Calculated properties

1. GaV₄C₂ (Cmcm, orthorhombic), Cd-on-Ga substitution (Cd_{Ga}), 1 in 6: DFT-PBEsol electronic density of states near the Fermi level (within about 0.4 eV) 0.642 states/eV per atom
2. RuLaCa₂O₆ (Pc, monoclinic): DFT-HSE06 (remark: not the ground state) calculated maximum gap around the Fermi energy 2.422 eV, calculated occupied-unoccupied gap 2.422 eV, maximum local spin moment 1.883 μ_B
3. anti-bixbyite Mg₃N₂, Co-on-Mg substitution (Co_{Mg}), 1 in 24: r2SCAN+rVV10 net μ_spin per cell 3 μ_B, maximum local spin moment 2.352 μ_B
4. Sc2TaB2 (C2/c): r2SCAN+D3(BJ)-ATM mean atomic volume 16.1 Å³ per atom
5. InCoIrSc (110) (F4̄3m, cubic), 6.7 Å film: PBEsol+DMFT largest screened d-shell local moment in the paramagnetic phase 0.710 μ_B, largest instantaneous d-shell moment m_inst 1.506 μ_B, mass enhancement m*/m 1.788
6. AgCu2 (P3112), (11-20) surface, 8.4 Å film: r2SCAN+SOC (remark: doubtful: it includes the strain energy of another functional's geometry) surface formation energy 1.38 J m-2
7. Rh₅VSc₂B₂ (P4/mbm, tetragonal), Nb-on-vanadium substitution (Nb_{V}), 1 in 4: SevenNet-l3i5 (machine-learned potential) substitution energy E_sub 0.01 eV
8. PdNiPt₂Ge₂ (P4̄m2, tetragonal): PET-OMat-S (machine-learned potential) ΔH_mix relative to PtNiGe (P4/nmm) and PtPdGe (P4/nmm) 14.87 meV/atom
9. B2 AlPd, Co-on-Al substitution (Co_{Al}), 1 in 16: DFT-PBEsol electronic density of states near the Fermi level (within about 0.4 eV) 0.428 states/eV per atom, spin polarization near EF -22.48 %, maximum local spin moment 1.325 μ_B
10. delafossite AgAlO2 (R-3m), Cu substituting for Al, 1 in 7: PBEsol+SOC net μ_spin per cell 1.996 μ_B, maximum local spin moment 0.832 μ_B, largest single-atom μ_orb (magnitude) 0.071 μ_B
11. Pd2Au8Ag (C2/m): EAM (force field) min. optical phonon freq. at Γ (imag. as negative) 57.79 cm⁻¹
12. BaOsF6 (R-3m), (11-20) surface, 3.8 Å film: HISS maximum local spin moment 1.280 μ_B